First-principles data

Within B3LYP-D4/C-PCM with no outer waters, the monocation [Ba(C$_5$H$_7$O$_2$)(H$_2$O)$_7$]⁺ in water solution (distorted capped square antiprismatic, singlet, ligand bound by 2 carbonyl O; ligand, in any protonation state: acetylacetonate) is found to have a shortest bond length from Ba to the ligand's carbonyl O of 2.702 Å, a longest bond length from Ba to the ligand's carbonyl O of 2.737 Å, a shortest bond distance between barium and an aqua ligand of 2.818 angstrom and a d$_{max}$(Ba–OH2) of 2.999 angstrom.